interstitial B at the metastable form of the coincidence interface of tetragonal MoSi2(110) with O-terminated α-quartz SiO2(0001), one solute atom per 1.59 nm², matched at 9:7 surface cells, rotated by 19°, SiO2 strained by 4.4% and 4% / r2SCAN (remark: not checked against measurements; an idealized interface, with no sites tried inside the SiO2; the partner has distorted; the clean interface may be only metastable; the host has moments that may be an artifact) / segregation energy of the most favorable segregation site, with respect to an interstitial site in bulk MoSi₂ (negative for binding) -2.08 eV